First-principles data

We ran r2SCAN-D4//ωB97X-D3(BJ) on gaseous MoCl2(CO)3 (name: tricarbonyldichloromolybdenum) (remark: a ground state's spin is unsure) and found that its electronic energy of the triplet relative to the singlet is 0.12 eV. When gaseous YMe2⁻ (singlet, anion of: dimethylyttrium) is calculated with B2GP-PLYP-D3(BJ)//ωB97X-D3(BJ), the electronic energy of the triplet relative to the singlet is 0.61 eV.